{"compound": "α-iron", "method": "DFT (r2SCAN)", "DOS near EF (about ±0.2 eV) [states/eV per atom]": 0.749, "mean Fermi speed [10⁵ m/s]": 4.411, "spin polarization near the Fermi level [%]": -67.60, "Hill shear modulus [GPa]": 66.69, "Young's modulus E in the Hill approximation [GPa]": 178.0, "elastic tensor component C11 [GPa]": 227.6, "observed": "shear modulus = 81.6 GPa (293 K), Young's modulus = 211 GPa (bcc), C11 = 233.1 GPa (α, single crystal, 300 K, adiabatic)"}